Simulation summary

r2SCAN shifted to the HSE06 gap predicts that Na<sub>2</sub>MgNpS<sub>4</sub> (P2/m) has a refractive index at long wavelengths of 2.20, an electronic permittivity of 4.86, a refractive index at 589 nm of 2.31, a birefringence at long wavelengths of 0.167, a birefringence at 589 nm of 0.207 and an onset of direct absorption at 1 per μm of 2.88 eV.